Simulation summary

With HSE06+D3(BJ), we obtain for C2 N2 S2 Se1 [#62] ((001) in-plane biaxial strain of +1.2%) a computed Eg of 3.23 eV.
Calculations on Al6 Mo1 Nb1 [#123] (-1.5% uniaxial deformation along [001]) with r²SCAN yield a computed Eg of 0.00 eV.